Simulation summary

crystal, space group, case, functional, remark, result
w-CoO(0001) with a bridging OH density of 5.7 × 10¹⁴ cm⁻² (Co native oxide model), -, "reaction O-H* + MoO2Cl2 → O-MoO2Cl* + HCl, cell footprint 1.40 nm²", rev-vdW-DF2//r²SCAN+rVV10, r2SCAN+rVV10 missed its lab check on barriers; a lower path may exist; a structure isn't fully relaxed; includes a rearrangement of the surface; other bonds change too; this method nearly closes the oxide's gap, barrier height measured from the adsorbed state 1.37 eV
β-gallium(III) oxide, "C2/m, #12", "N_i, lowest-energy configuration for each charge state", r2SCAN, not checked against measurements, "lowest of the three principal elastic dipole components, charge -1, Fermi level pinned to the VBM (positive = lattice dilation) 6.5 eV; median eigenvalue of Pij for q = -1 and EF = Ev (positive = lattice expansion) 9.6 eV; P_max(q = -1, EF = E_VBM), largest eigenvalue of the elastic dipole tensor (positive = expansion) 17.6 eV"
"hydroxylated monoclinic ZrO2(-111), with 4.5 bridging OH per nm²", -, "H2O adsorbed on a full inhibitor layer of butanal (bound by butanal + H* → C4H9O*; 3.0 per nm²), 1.33 nm² cell, gas at 10 Pa", transition-state theory on HSE06-D3(BJ)//r²SCAN+rVV10, r2SCAN+rVV10 missed its lab check on layers' densities and losses, "lg θeq for molecular adsorption at 250 °C, with no reactions considered -1.4"
the L12 Al3Sc(111) / 1 atomic plane of rock-salt TiN(001) / L12 Al3Sc(111) junction, -, "listed from the bottom up, matched at 3:10:3 surface cells, strained by up to 2.3%, close-packed rows parallel, the two leads aligned", r²SCAN + Landauer transport, this method missed its lab check on sharp joins of pure metals; an idealized interface, specific resistance 1.72 fΩ m²; mean electron reflectivity 48.3 %; ballistic Landauer conductance per unit area 0.2802 ×10¹⁵ S/m²
amorphous Si3N4 with 4.3 NH2 and 4.3 NH per nm², -, "reaction [C5H7O2]* + HfCl4 → Cl* + [C5H7O2]HfCl3 at a full inhibitor layer of acetylacetone (enol) (bound by Hacac + NH2* → C5H7O2* + NH3; 3.4 per nm²), less one molecule per cell,, 1.16 nm² cell, gas at 10 Pa", transition-state theory on HSE06-D3(BJ)//r²SCAN+rVV10, not checked against measurements; an unconfirmed saddle; its edge-sharing tetrahedra may be unusually reactive; one patch of a glass that a learned potential made; the slab has a lower form; with estimated vibrations, "log k (base 10, k in s⁻¹) for the surface reaction from the adsorbed state at 250 °C -7.6"
[Hf(C4H3O6)(OH)2(H2O)]- (solvent: water), -, "distorted octahedral, singlet, ligand bound by 1 alcohol O and 2 carboxyl O, protonated at alcohol O; ligand, in any protonation state: L-tartrate", ωB97M-V/SMD//B3LYP-D4 with no outer waters, -, E_HOMO -9.448 eV; E_LUMO (possibly a diffuse state) 0.733 eV; solvation energy ΔE_solv in implicit solvent -344.6 kJ mol⁻¹; μ (center-of-mass origin) 13.00 D
sapphire (aluminum oxide), -, "P_O, defect charge 0, electron spin 1/2, point symmetry ~C2", r²SCAN on HSE06 geometries, -, total net spin on aluminum atoms 0.10 electrons; total net spin on oxygen atoms 0.27 electrons; total net spin on phosphorus atoms 0.63 electrons
reaction CH2FCH2F(g) → CH2FCHF(g) + H(g), -, "parent molecule: 1,2-difluoroethane", PBE0-D3(BJ)//ωB97X-D3(BJ), not checked against measurements, ΔE_diss(0 K) 4.02 eV
vacuum-separated Hf0.5Zr0.5O2 (-101) slab containing 8 cation layers and constructed from the monoclinic structure (space group P21/c), -, "Hf and Zr on alternating planes, each surface covered with 1 H2O per 35 Å² cell", r²SCAN+rVV10, not checked against measurements, surface excess stress parallel to the cell edge of length 5.21 Å (positive values indicate tension) 0.35 N/m; in-plane surface stress normal to the 5.21 Å lattice vector (positive = tensile) 2.12 N/m; magnitude of the surface shear stress along the 5.21 Å cell edge 0.00 N/m
S substituting for Ti at the coincidence interface of C54 TiSi2(001) with Ru(0001), -, "substituting on the most open Ti site, one solute atom per 0.79 nm², matched at 1:3 surface cells, rotated by 29.9°, Ru strained by 2% and 1.4%, with a the shortest axis and c the longest", r2SCAN, "not checked against measurements; an idealized interface, with no sites tried inside the Ru", energy change on moving the solute from a substitutional site in bulk TiSi2 to the segregation site -0.29 eV
gas-phase ion-pair formation e⁻ + Zr(OMe)4 → Zr(OMe)3⁺ + OCH3⁻ + e⁻, -, -, ωB97M-V//ωB97X-D3(BJ), not checked against measurements, "Eth (thermochemical, 0 K) 9.23 eV"
5-layer stack of InSe in AbbA CaaC AbbA CaaC AbbA stacking, -, "atomic planes listed from the bottom, A/B/C for anions and a/b/c for cations", optB86b-vdW, not checked against measurements, valence-band maximum (VBM) vs. vacuum above the slab -5.562 eV; conduction-band minimum (CBM) measured from the upper-surface vacuum level -4.964 eV
N2⁺ + Rh⁻ ion-pair channel in gas-phase electron–Rh(N2) collisions, -, -, PBE0-D3(BJ)//ωB97X-D3(BJ), not checked against measurements; an atom's spin-orbit lowering may be too small, "Eth (thermochemical, 0 K) 15.70 eV"
"stack of α-In2Se3-type Ga2Se3 (fourfold side down), α-In2Se3-type Ga2Se3 (fourfold side down) and α-In2Se3-type Ga2Se3 (fourfold side up) (bottom to top) in AbBcA BaAcB AcBbA stacking", -, "atomic planes listed from the bottom, A/B/C for anions and a/b/c for cations", optB86b-vdW, "not checked against measurements; rough, as the gap is nearly or fully closed", change in average atomic-site electrostatic potential from layer 1 to layer 2 (numbered from the bottom up) -885.1 mV; change in average atomic-site electrostatic potential from layer 2 to layer 3 (numbered from the bottom up) 27.1 mV
polar orthorhombic (Pca21) ZrO2 with Tm on 12.5% of the cation sites and compensating vacancies on 3.12% of the O sites, -, "stress-free, one quasi-random Zr28Tm4O62 cell, single domain, axis 1 the long one and 3 along the polarization as counted from fluorite", HSE06, not checked against measurements; the polar phase is strongly distorted; functionals disagree widely, piezoelectric coefficient e33 0.18 C/m²
PF2O* → PFO* + F* on Ir(111), -, -, r²SCAN+rVV10//rev-vdW-DF2, the same calculation in rev-vdW-DF2 missed its lab check, activation energy from the adsorbed reactant 1.49 eV
"TiN(111) covered by a complete O layer continuing the N sublattice, with H on one third of the O atoms", -, "reaction Mo(cht)(CO)3 → Mo(cht)(CO)2* + CO (Mo(cht)(CO)3 = tricarbonyl(cycloheptatriene)molybdenum), cell footprint 0.93 nm²", r²SCAN+rVV10, this method missed its lab check on barriers; a higher saddle may lie on the way, barrier height measured from the adsorbed state 1.63 eV; apparent activation energy relative to the separated reactants 0.64 eV
SiH3Br_ads on molybdenum (111), -, -, RPBE//rev-vdW-DF2, the same calculation in rev-vdW-DF2 missed its lab check on binding energies, adsorption free energy in the harmonic approximation at 200 °C and 10 Pa -0.14 eV; adsorption free energy in the harmonic approximation at 300 °C and 10 Pa 0.11 eV; adsorption free energy in the harmonic approximation at 400 °C and 10 Pa 0.34 eV
the gas-phase dissociative electron attachment e⁻ + HNsBu2 → CH3CHNHCH(CH3)CH2CH3⁻ + C2H5, -, parent molecule: di-sec-butylamine, ωB97M-V//ωB97X-D3(BJ), not checked against measurements, "Eth (thermochemical, 0 K) 3.67 eV"
gas-phase dissociative ionization e⁻ + SiMeI → SiMe + I⁺ + 2 e⁻, -, -, CCSD(T)//ωB97X-D3(BJ), not checked against measurements, "Eth (thermochemical, 0 K) 13.27 eV"
the gas-phase reaction Ga(CH2SiMe3)Cl2 → GaCl2 + CH2SiMe3, -, -, r²SCAN-D4//PBE0-D3(BJ), not checked against measurements, bond-breaking enthalpy at 298 K 298.9 kJ mol⁻¹
quartz (silica), "P3221, #154", "Mg_Si–N_O complex, charge +2, spin 1/2, about C1 symmetry, nucleus: Mg with 4 O at 1.82 to 2.14 Å, part of the defect, 2.88 Å from the atom with the most spin", DD-PBE0 on HSE06 geometries, the isotropic part lacks core polarization, isotropic part of the ²⁵Mg hyperfine tensor -2.37 MHz; b(²⁵Mg) = (A∥ − a)/2 -0.29 MHz
P_Al at the Σ5 (310)[001] STGB of CsCl-type RuAl, -, "on an Al site at a distance of 2.5 Å from the grain boundary plane, 1 solute atom per 0.84 nm² of boundary", r2SCAN, not checked against measurements, energy change on moving the solute from a substitutional site in bulk RuAl to the segregation site -0.61 eV
SiH2OCH3(ads) → CH3O(ads) + SiH2(ads) on NbSi2(10-12) with Si termination, -, -, RPBE//rev-vdW-DF2, the surface itself rearranges, activation energy from the adsorbed reactant 0.17 eV